Computed values

clean AlN(000-1) with a 2×2 Al-adatom reconstruction, reaction H2(g) → H* + H* (dissociative adsorption; H goes to the Al adatom and H to the N rest atom) at an adatom and the nearest rest atom (bare Al and bare N), 1.00 nm² cell by transition-state theory on r2SCAN+rVV10 (remark: this method missed its lab check on barriers) → log₁₀ of the rate of crossing the barrier from the gas, per free site, in s⁻¹, at p = 1 Torr and T = 1100 °C 3.0, log₁₀ of the rate of crossing the barrier from the gas, per free site, in s⁻¹, at p = 1 Torr and T = 1350 °C 3.1, log₁₀ of the rate of crossing the barrier from the gas, per free site, in s⁻¹, at p = 1 Torr and T = 1600 °C 3.3
SiH3⁻ formation via the gas-phase ion-pair process Co(SiH3) + e → SiH3⁻ + Co⁺ + e by CCSD(T)//ωB97X-D3(BJ) (remark: not checked against measurements) → thermochemical onset at 0 K 8.59 eV